First-principles data

When tetragonal (P42/nmc) HfO2 with Mg on 6.25% of the cation sites and W on 6.25% of the cation sites (stress-free, one quasi-random Hf28Mg2W2O64 cell) is calculated with PBEsol (remark: the same calculation in r2SCAN+rVV10 missed its lab check; the tetragonal cell is distorted, and is tetragonal only on average), the E − E_Pca2_1 is 38.5 meV per formula unit.